DFT results

Hg3TeS2 (C2) by PET-OMat-S (machine-learned potential) (remark: without LO-TO splitting) => highest-frequency Γ mode without LO–TO splitting 329 cm⁻¹